Task: estimate the r²SCAN + spin-orbit coupling result for orthorhombic zinc monoantimonide (Pbca, No. 61) (remark: The undoped crystal's own electrons and holes change the coefficient by 10 μV/K or more up to 10¹⁹ per cm³ at 600 K and up to 10¹⁹ at 900 K, and the second set's often at heavier doping and lower temperature too. Those values, of which some even have their sign reversed, hang on the gap, and on giving electrons and holes the same relaxation time. r2SCAN usually makes a gap too narrow).
Answer: undoped Seebeck coefficient (c, 900 K) 18 μV/K

Task: estimate the r²SCAN+rVV10 result for Ge1 Se3 Sn2 (P3m1, No. 156).
Answer: elastic constant (C13) 27.1 GPa and elastic constant (C33) 37.6 GPa

Task: estimate the r²SCAN with HSE06 band edges result for interstitial Si (Si$_{i}$) in rutile titanium dioxide (P4$_2$/mnm, No. 136) (remark: further charges may be stable).
Answer: transition level above valence band (+4/+3) 3.26 eV and transition level below conduction band (+4/+3) 0.12 eV

Q: What does r2SCAN meta-GGA give for RuRh6Pt (P4/mmm)?
A: The field gradient Vzz (Pt) is 1.67 ×10²¹ V/m² and the field gradient's asymmetry (Pt) is 0.00.

Q: What does r²SCAN with HSE06 band edges give for a substitutional Cl impurity at the O site (Cl$_{O}$) in epsilon-silver vanadium oxide (C2/m, No. 12) (site 4i at 0.18 0 0.02, in equilibrium with the phases into which the crystal would decompose) (remark: further charges may be stable)?
A: The formation energy with Fermi level at valence band top (charge +1) is -0.30 eV.

Q: What does r2SCAN meta-GGA give for the 193Ir Mössbauer spectrum of Ca2Ir2Sb (C2/c)?
A: The quadrupole splitting (Ir) is -3.69 mm/s, the field gradient Vzz (Ir) is -22.3 ×10²¹ V/m² and the field gradient's asymmetry (Ir) is 0.67.

Task: estimate the r²SCAN + spin-orbit coupling result for barium strontium telluride (Ba$_2$SrTe$_3$) (P$\bar{3}$m1, No. 164).
Answer: undoped Seebeck coefficient (c, 900 K) -314 μV/K

Task: estimate the r2SCAN meta-GGA result for Cs2NaAu2 (C2/c).
Answer: field gradient Vzz (Au) -16.1 ×10²¹ V/m², field gradient's asymmetry (Au) 0.79, quadrupole coupling size (Au) 213 MHz and highest NQR line (Au) 117 MHz